Simulation summary

TaMoCN in P-3m1 was studied in GGA-PBEsol, where its bulk modulus B$_{0}$ equals 343 GPa.
Within GGA-PBEsol, ZnPtAl$_{5}$ in #123 is found to have an electrical resistivity at 300 K of 13.5 micro-ohm cm.
Within GGA-PBEsol, PbHgSTe in #25 (lattice fixed to that of CdHgSTe) is found to have a calculated smallest valence-to-conduction band gap at the same k-point of 0.755 eV.
Within GGA-PBEsol, BaRhAl6 in P4/mmm is found to have a C33 of 141.2 GPa, a C44 of 46.40 GPa, a Poisson's ratio ν$_{H}$ in the Hill approximation of 0.249, a polycrystalline longitudinal sound velocity of 5.799 km s⁻¹, a shear sound speed (polycrystalline) of 3.351 km s⁻¹ and an elastic Debye temperature θ$_{D}$ of 407.6 K.